Calculated properties

Within optPBE-vdW, a (11-20)-oriented surface of CoAuSn$_6$ (R-3) (film thickness 12.6 Å) is found to have a calculated E$_g$ of 0.00 eV.
The Sr$_{\mathrm{La}}$ defect (16-fold site) in La$_2$Pd$_5$Zn$_2$ (P4/mmm) (1 out of 8) was studied in DFT-PBEsol, where its DOS near E$_F$ (about ±0.4 eV) equals 0.398 states/eV per atom.
Ga2Se3 (C2/m) was studied in DFT-r2SCAN, where its harmonic average of the effective mass of holes over crystal directions equals 0.576 m_e.
Within sX-LDA, BaAg$_2$Te$_2$ (Pnma) is found to have a calculated width of the largest electronic gap close to E$_F$ of 1.298 eV and a calculated energy gap between occupied and unoccupied states of 1.298 eV.